First-principles data

| crystal | symmetry | case | theory | result |
|---|---|---|---|---|
| Zn₃Ti (0001) surface | P6₃/mmc, hexagonal | 10.7 Å thick film | r2SCAN meta-GGA | E_vac − EF 4.02 eV |
| SnCdSb₂ | - | (110) surface slab, approx. thickness 14 Å, Bi instead of the outermost Sb | vdW-DF3-opt2 | E_vac − E_CBM 4.44 eV |
| RhCo₂PdO₆ | R3, rhombohedral | - | DFT (PBEsol) | N(E) within ~0.4 eV of EF 0.475 states/eV per atom; spin polarization near EF 15.48 %; highest spin moment of any atom 0.378 μ_B |
| PdNiZnIn | F-43m | (110) surface, 4.3 Å film | r2SCAN meta-GGA | surface energy 1.11 J m⁻² |